First-principles data

Compound & Space group & System & Method & Average electron effective mass [m₀] \\
\hline
ordered Zr$_{0.6}$Hf$_{0.4}$O$_2$ & C2/m & at the lattice parameters of Zr$_3$Ti$_2$O$_{10}$ & DFT-LDA & 0.73 \\